First-principles data

gaseous Ru(O2CH)3⁺, triplet, cation of: tris(formato)ruthenium by ωB97X-D3(BJ) → shortest center-to-ligand Ru-O distance 1.966 angstrom, longest Ru(center)–O(ligand) distance 2.056 angstrom, smallest ∠(O–Ru–O) 64 deg, largest oxygen–ruthenium–oxygen bond angle 167 deg